Calculated properties

According to r2SCAN molecular dynamics, one impact of a neutral 14.3 eV Xe atom on clean Pt(111) surface (θ_i = 45° from the normal, impact parameters b_1 = 1.40 Å and b_2 = 1.12 Å (both top-layer Pt), T_s = 0 K, depth = 0 at the topmost host atom, negative above) (remark: one trajectory, not a mean) has a kinetic energy of the projectile (at 89.9 fs) of 8.49 eV, a kinetic energy of the projectile (at 93.6 fs) of 7.64 eV, a kinetic energy of the projectile (at 130.5 fs) of 6.35 eV, a kinetic energy of the projectile (at 171.8 fs) of 7.08 eV, a kinetic energy of the projectile (at 232.2 fs) of 7.06 eV and a kinetic energy of the projectile (at 272.6 fs) of 7.01 eV.
At the r2SCAN molecular dynamics level, one impact of a neutral 50 eV Ar atom on H/Si(100)-(2×1) (two H per dimer, one on each atom) (incident along the normal, on a line that passes 1.92 Å from Si 1.2 Å below the top and 0.14 Å from Si 2.5 Å below the top, slab at 0 K, depths below the host's highest atom, negative above it) (remark: one trajectory, not a mean) shows a kinetic energy of the projectile (at 27 fs) of 23.75 eV, a kinetic energy of the projectile (at 28.2 fs) of 16.10 eV, a kinetic energy of the projectile (at 122.5 fs) of 0.22 eV, a kinetic energy of the projectile (at 247.9 fs) of 0.06 eV, a kinetic energy of the projectile (at 373.3 fs) of 0.07 eV and a kinetic energy of the projectile (at 498.7 fs) of 0.06 eV.
According to r2SCAN molecular dynamics, one impact of a neutral 8 eV He atom on clean W(100) surface (normal incidence, impact parameters 1.16 and 1.63 Å to two top-layer W atoms, slab at 0 K, depth measured from the topmost host atom, positive inward) (remark: one trajectory, not a mean) has a kinetic energy of the projectile (at 23.8 fs) of 3.18 eV, a kinetic energy of the projectile (at 28.3 fs) of 5.71 eV, a kinetic energy of the projectile (at 32.1 fs) of 6.54 eV, a kinetic energy of the projectile (at 35.7 fs) of 6.91 eV, a kinetic energy of the projectile (at 39.2 fs) of 7.05 eV and a kinetic energy of the projectile (at 42.7 fs) of 7.09 eV.
At the r2SCAN molecular dynamics level, one impact of a neutral 15 eV Ar atom on rearranged form of amorphous SiO2 with F (incident along the normal, on a line that passes 0.56 Å from F 1.4 Å below the top and 0.92 Å from Si 2.3 Å below the top, slab at 0 K, depths below the host's highest atom, negative above it) (remark: the total energy wasn't well conserved; one trajectory, not a mean; a learned potential made the glass) shows a kinetic energy of the projectile (at 1.3 fs) of 15.02 eV, a kinetic energy of the projectile (at 8.9 fs) of 14.89 eV, a kinetic energy of the projectile (at 16.7 fs) of 13.15 eV, a kinetic energy of the projectile (at 23.8 fs) of 7.21 eV, a kinetic energy of the projectile (at 27.8 fs) of 4.19 eV and a kinetic energy of the projectile (at 47.5 fs) of 1.44 eV.